BaAg2SnTe3Se (P1) / r²SCAN+rVV10 / distance to the next valence band 0.93 eV
Rb2CdPb (Cmcm) / DFT-r2SCAN / distance to the next valence band 0.38 eV
BiInTe (Pnma) / r²SCAN+rVV10 / distance to the next valence band 0.12 eV
tetragonal LaVO4 (I41/amd) / DFT-r2SCAN / distance to the next valence band 0.00 eV
Pb3SnTe4 (Pmn2_1) / r²SCAN+rVV10 / distance to the next valence band 0.00 eV
RbAuF2 (P6_3/mmc) / DFT-r2SCAN / distance to the next valence band 0.00 eV
LaOSe (Cmce) / DFT-r2SCAN / distance to the next valence band 1.82 eV
Rb2CdZn2O4 (C2/m) / DFT-r2SCAN / distance to the next valence band 0.47 eV